When substitutional Sn on an Zn site near the amorphous Al2O3/amorphous InGaZn4O7 interface (2.7 Å into the amorphous InGaZn4O7 from interface 2, at a site bonded to 4 O, Fermi level at the VBM of amorphous InGaZn4O7, against grey Sn and hcp Zn) is calculated with HISS (remark: one site in one model; not converged with the cell's size; a hybrid's energy for a metal is a doubtful reference; not checked against measurements), the E_f (q = 0) is 1.47 eV.
We ran r²SCAN+rVV10//rev-vdW-DF2 on Me-amd adsorbed on Al/Ru-terminated RuAl(110) (Me-amd: N,N'-dimethylacetamidinate) (remark: the same calculation in rev-vdW-DF2 missed its lab check; the slab's lower magnetic state isn't used) and found that its formation energy E_f with respect to gaseous CH4, NH3 and H2 is 3.30 eV.
We ran rev-vdW-DF2 on atomic H adsorbed on Ni-terminated δ-Ni2Si(100) (axes b < a < c) precovered with 7.6 H per nm² (in-plane cell area 1.05 nm²) (remark: this method missed its lab check on clean surfaces) and found that its energy of formation from H2(g) is -0.14 eV and its ΔE_ads relative to the clean surface (positive = weaker adsorption) is 0.13 eV.
We ran HSE06 on an O vacancy near the interface of HfO2 on Ga-terminated GaAs(001) (0.4 Å into the amorphous HfO2 from interface 2, the lower cation-terminated (001) face of GaAs against HfO2, at a site bonded to 2 Ga + 1 Hf, Fermi level at the VBM of GaAs, against O2 molecules) (remark: one site in one model; a lower structure may be missing; not checked against measurements) and found that its E_f (q = +2) is 3.82 eV.
When NH2NH adsorbed on the Mo(321) surface precovered with 9.0 × 10^14 CO/cm² (in-plane cell area 1.11 nm²) is calculated with rev-vdW-DF2 (remark: this method missed its lab check on clean surfaces; the layer rearranges into a higher form than its reference, and a lower one may exist; the layer has a lower arrangement that the search missed; the search may have missed a lower arrangement of the layer), the reaction energy of formation from gaseous NH3 and gaseous H2 is -0.38 eV and the ΔE_ads relative to the clean surface (positive = weaker adsorption) is -0.04 eV.
We ran rev-vdW-DF2 on SiH3 adsorbed on the silicon-terminated (112) face of tetragonal WSi2 already carrying 14.5 silicon adatoms per square nanometer (in-plane cell area 1.24 nm²) (remark: this method missed its lab check on clean surfaces; the surface itself rearranges; the search may have missed a lower arrangement of the layer) and found that its reaction energy of formation from gaseous SiH4 and gaseous H2 is -1.06 eV.
We ran HSE06 on O-site vacancy in 5:1 In:La amorphous oxide (cation atomic ratio) (site-averaged (6 sites), O site coordinated by 3 In + 1 La, EF = E_CBM, reference ½O2) (remark: a learned potential made the glass; not checked against measurements; some of its traps are shallow in r2SCAN, and may ionise in a larger cell; at some sites another trap is over 1 eV lower) and found that its E_f (q = 0) is 3.79 eV.
We ran r²SCAN+rVV10//rev-vdW-DF2 on Cu(CH3N(CH2)CH2CH(CH3)O) adsorbed on Al/Cu-terminated θ-CuAl2(101) (remark: the same calculation in rev-vdW-DF2 missed its lab check; the surface itself rearranges) and found that its formation energy w.r.t. Cu(s) + CH4(g) + NH3(g) + H2O(g) + H2(g) is 3.49 eV.
When SiHBr adsorbed on the (110) facet of Mo5Si3 with Si as the terminating layer is calculated with rev-vdW-DF2 (remark: this method missed its lab check), the formation energy E_f with respect to gaseous SiH4, HBr and H2 is -1.85 eV.
When Rh(cyclo[CCHCHCHCH]) adsorbed on Al/Rh-terminated RhAl(110) precovered with 4.9 AlCl per nm² (in-plane cell area 1.01 nm²) is calculated with rev-vdW-DF2 (remark: this method missed its lab check on clean surfaces; an adsorbed state may be short-lived), the formation energy referenced to solid Rh and gas-phase CH4 and H2 is 4.86 eV and the ΔE_ads relative to the clean surface (positive = weaker adsorption) is -1.41 eV.
When SiH2CH3 on the Si-terminated PtSi(011) surface (axes b < a < c) with a precoverage of 6.3 Cl per nm² (in-plane cell area 1.58 nm²) is calculated with r²SCAN+rVV10//rev-vdW-DF2 (remark: the same calculation in rev-vdW-DF2 missed its lab check on clean surfaces; the surface itself rearranges), the formation energy E_f with respect to gaseous CH4, SiH4 and H2 is -0.06 eV and the ΔE_ads relative to the clean surface (positive = weaker adsorption) is 0.85 eV.
When Cl on O's site in amorphous In-Ga-Zn oxide (In:Ga:Zn = 10:1:1) (at an O site originally bonded to In at 2.01 Å, In at 2.12 Å, In at 2.14 Å, Fermi level at the conduction band minimum, against ½Cl2 and ½O2) is calculated with r2SCAN (remark: a learned potential made the glass; not checked against measurements; one site in one model; includes a lasting rearrangement of the glass), the E_f (q = +1) is 0.64 eV.